Calculated properties

r²SCAN+rVV10 run on BiF3 in Imm2 finished: dNN(Bi–F) = 2.18 Å
r²SCAN with HSE06 band edges run on Mo2NdRbO8 in Pbcn, Mo on the Nd site, growth conditions most conducive to defect formation finished: defect formation energy of the +3 charge state for EF at the valence band edge = -5.08 eV, defect formation energy of the +2 charge state for EF at the valence band edge = -3.77 eV, defect formation energy of the +1 charge state for EF at the valence band edge = -1.69 eV, defect formation energy of the 0 charge state for EF at the valence band edge = 1.34 eV, defect formation energy of the -1 charge state for EF at the valence band edge = 6.20 eV
DFT-r2SCAN run on NiLaO3 in Pnma, (100) slab, O-terminated, with LaNiO beneath finished: γ_surf = 1.38 J m⁻²
DFT-r2SCAN run on wolframite-type TaGaO4 in P2/c, neutral Ga vacancy defect, Ga-rich conditions finished: formation energy without structural relaxation = 11.79 eV, change in total magnetic moment = 1 Bohr magnetons
r²SCAN+rVV10 with HSE06 band edges run on SnBeAg2Se4 in I-42m, Eu replacing Ag, growth conditions most conducive to defect formation (remark: further charges may be stable) finished: defect formation energy of the +1 charge state for EF at the valence band edge = 1.01 eV
DD-RSH-CAM run on Cs2ZrF6 in P-3m1, Sc on Zr's site (remark: further charges may be stable) finished: acceptor level (0/-) above Ev = 4.76 eV, acceptor level (0/-) below Ec = 8.54 eV
DFT-r2SCAN run on GaIn9Ca2 in P4/mmm, (001) slab, Ca-terminated, with In beneath finished: work function = 2.92 eV
DFT-r2SCAN run on Sc2Co21B6 in Fm-3m, dilute O solute on B's site finished: solution energy E_sol at solute saturation = 5.26 eV, volume change = 1.1 Å³ per solute atom, magnetic moment m of the solute = 0.2 Bohr magnetons
r²SCAN with HSE06 band edges run on AgZn2InS4 in I-42m, In vacancy, in the growth that favours it most (remark: further charges may be stable) finished: defect formation energy with EF halfway between the VBM and CBM = 2.43 eV
r²SCAN with HSE06 band edges run on half-Heusler ScPtSb in F-43m, interstitial H, in the growth that favours it most finished: defect formation energy of the +1 charge state for EF at the valence band edge = 1.79 eV, defect formation energy of the -1 charge state for EF at the valence band edge = 2.24 eV
r²SCAN+rVV10 run on emplectite (CuBiS2), (001) slab, S-terminated, with Cu beneath, from the bulk band edges finished: ionization potential (IP) = 5.41 eV
DFT-r2SCAN run on θ-CuAl2 in I4/mcm, dilute Ni solute (remark: it replaces Cu; with a chemical potential of -0.48 eV for the replaced atom) finished: solution energy E_sol (elemental solute reference) = -1.38 eV
r²SCAN+rVV10 run on Bi4Ca10O3 in I4/mmm, (103) slab, Bi-terminated, with Ca beneath finished: work function = 2.93 eV
DFT-r2SCAN run on Nb2Ru in P-3m1, (10-10) surface, ending in NbRu over 2 Nb finished: γ_surf = 2.72 J m⁻²
r²SCAN with HSE06 band edges run on ZnGeAsP in Cc, Ge on the Zn site, growth conditions most conducive to defect formation (remark: further charges may be stable) finished: defect formation energy of the +2 charge state for EF at the valence band edge = -0.13 eV, defect formation energy of the +1 charge state for EF at the valence band edge = 0.79 eV, defect formation energy of the 0 charge state for EF at the valence band edge = 1.98 eV
DFT-r2SCAN run on MgGa2 in P63/mmc, (0001) surface, ending in half a plane of Mg over Ga finished: work function = 3.68 eV
r²SCAN with HSE06 band edges run on β-Si3N4, Pd at an interstitial site finished: unpaired electron number in the q = +2 state = 2, unpaired electron number in the q = +1 state = 1, unpaired electron number in the q = 0 state = 0.00, unpaired electron number in the q = -1 state = 1, unpaired electron number in the q = -2 state = 0.00
DFT-r2SCAN run on 2H-AlAgO2 finished: E_form = -2.18 eV/atom
r²SCAN+rVV10 run on MoS2 in P-6m2 finished: single-layer electron affinity = 4.40 eV, geometric thickness of one layer (without vdW radii) = 3.11 Å, relaxation strain of the exfoliated layer = 0.0 %, centre-to-centre layer separation in the crystal = 6.41 Å, shortest interlayer contact = 3.61 Å
r²SCAN with HSE06 band edges run on TeO2 in Fdd2, interstitial O, growth conditions most conducive to defect formation (remark: further charges may be stable) finished: defect formation energy with EF halfway between the VBM and CBM = 1.99 eV
r²SCAN+rVV10 run on MoTe2 in P-6m2 finished: single-layer electron affinity = 3.89 eV, geometric thickness of one layer (without vdW radii) = 3.59 Å, relaxation strain of the exfoliated layer = 0.0 %, centre-to-centre layer separation in the crystal = 7.83 Å, shortest interlayer contact = 4.24 Å
r²SCAN with HSE06 band edges run on ZrPO4F in C2/c, H at an interstitial site finished: transition level (+/-) above Ev = 4.26 eV, transition level (+/-) below Ec = 1.87 eV
r²SCAN+rVV10 with HSE06 band edges run on CuYTe2 in P3m1, Ni replacing Cu (remark: further charges may be stable) finished: unpaired electron number in the q = 0 state = 1, unpaired electron number in the q = -1 state = 0.00
r²SCAN+U run on CaV0.625Sn0.375O3 in Pnma, random alloy finished: mean nearest-neighbor V–O bond distance = 1.95 Å, mean nearest-neighbor Sn–O bond distance = 2.04 Å